First-principles data

* InAl5Sb5As [Pm]: TPSS (remark: doubtful: it includes the strain energy of another functional's geometry) mixing energy relative to InAl₅Sb₆ and InAl₅As₆ in the Pm structure 10.75 meV per atom